DFT results

Formula & Symmetry & Method & Remark & Energy relative to the P63mc (form 1) structure [meV/atom] \\
\hline
SiC & P-6m2 & rSCAN & doubtful: it includes the strain energy of another functional's geometry & 1450 \\